DFT results

The (11-20) surface of Mo4InGeC2 [P-6m2] (4.7 Å film) was studied in PBEsol, where its N(E) within ~0.2 eV of EF equals 0.749 states/eV per atom.